Calculated properties

According to DFT (PBEsol), hexagonal NbVN₂ [P6̄, #174] has a lowest optical phonon at the zone centre (negative if imaginary) of 239.1 cm⁻¹.

According to LDA (VWN), tetragonal BeZn₂PbTe₄ [P4̄2m, #111] has a density of states within about 0.2 eV of the Fermi level of 0.091 states/eV per atom.

At the DFT (r2SCAN) level, tetragonal LuIn [P4/mmm, #123] shows a volume of 24.6 Å³/atom.

At the DFT (PBEsol) level, trigonal Hf₂TaW₂N₅ [P3m1, #156] shows a phonon-limited resistivity at 300 K of 38.5 μΩ cm.

According to DFT (LDA), Ti6In2P [P-62m] (remark: doubtful: it includes the strain energy of another functional's geometry) has an energy of formation of -0.51 eV/atom.

According to DFT (r2SCAN), trigonal InAl₅As₃Bi₃ [P3m1, #156] has a density of 5.384 g/cm³, a mean distance to the nearest neighbour of 2.581 Å, a lattice constant a of 4.305 Å, a lattice constant c of 21.16 Å and a mean distance from the Bi site to its 4 nearest neighbours of 2.702 Å.

According to MS2, LiHfIrPb [F-43m] has a calculated smallest direct gap of 1.423 eV.

According to DFT (r2SCAN), trigonal Ga₂AsSb [P3m1, #156] (+2.4% uniaxial strain along [11-20]) has a volume of 26.1 Å³/atom.

At the PET-OMat-S (machine-learned potential) level, LuIrSi3 [I4mm] shows an elastic constant C44 of 51.51 GPa, a Poisson's ratio (Hill average) of 0.347, a longitudinal speed of sound in a polycrystal of 4.640 km/s, a transverse speed of sound in a polycrystal of 2.243 km/s and an elastic Debye temperature of 292.8 K.

According to hybrid DFT (HSE06), orthorhombic Zr₄PtCu [Cmmm, #65] has a density of states within about 0.2 eV of the Fermi level of 0.576 states/eV per atom.

According to DFT (LDA), orthorhombic In₃AlP₃Sb [Pmm2, #25] has an energy of formation of -0.23 eV/atom.

At the hybrid DFT (HSE06) level, cubic Ba₄PoTe₃ [Pm3̄m, #221] shows an energy of formation of -1.99 eV/atom.

At the r2SCAN+D3(BJ)-ATM level, KCdClBr2 [P21/m] (remark: without LO-TO splitting) shows a top optical phonon of 259 cm-1.

According to mBEEF, orthorhombic AlNbO₄ [Cmmm, #65] has an energy of formation of -3.04 eV/atom.

According to DFT (r2SCAN), monoclinic Sc₄Mn₅RuSn₂ [C2/m, #12] has a net moment of 1.42 μB/atom.

At the rMS-RPBEl level, cubic NbRh₂Zn [Fm3̄m, #225] shows a volume of 14.6 Å³/atom.

According to DFT (r2SCAN), orthorhombic WMo₂ [Cmmm, #65] has a phonon-limited resistivity at 300 K of 6.4 μΩ cm.

At the DFT (r2SCAN) level, tetragonal Pd₂AuCu₃ [P4/mmm, #123] shows a density of states within about 0.2 eV of the Fermi level of 0.241 states/eV per atom.

According to DFT (LDA), monoclinic BaCa₄Te₅ [C2/m, #12] (-4.5% biaxial strain in the (001) plane) has a calculated smallest direct gap of 1.668 eV.

At the PET-MAD-S 1.6 (machine-learned potential) level, orthorhombic YSc₆GaN₈ [Cmmm, #65] shows a shear modulus (Hill average) of 138.8 GPa, a Young's modulus (Hill average) of 334.4 GPa, a Poisson's ratio (Hill average) of 0.205, a longitudinal speed of sound in a polycrystal of 8.761 km/s, a transverse speed of sound in a polycrystal of 5.339 km/s and an elastic Debye temperature of 777.4 K.

According to DFT (LDA), cubic CaCd₃O₄ [Pm3̄m, #221] has a lowest optical phonon at the zone centre (negative if imaginary) of 102.0 cm⁻¹.

At the MACE-MPA-0 (machine-learned potential) level, tetragonal Fe₂B shows an energy of formation of -0.30 eV/atom. As measured, it has a formation enthalpy of -17 kcal/mol (298 K).

According to hybrid DFT (HSE06), rhombohedral Ti₆WMoC₄ [R3m, #160] has a calculated band gap of 0.00 eV.

According to hybrid DFT (HSE06), Mg2Cd2HgSeTe4 [Cm] (-1% biaxial strain in the (010) plane) has a lowest optical phonon at the zone centre (negative if imaginary) of 22.95 cm⁻¹.